DFT results

r²SCAN+rVV10 run on Na4CdP2 in P2_1/m finished: formation enthalpy = -0.5 eV per atom
r²SCAN+rVV10 run on Zn3BeSe4 in I-42m finished: formation enthalpy = -0.8 eV per atom
r2SCAN run on ZnGa4S7 in C2 finished: formation enthalpy = -0.9 eV per atom
r²SCAN+U run on CsCu3O2 in P-3m1 finished: formation enthalpy = -0.9 eV per atom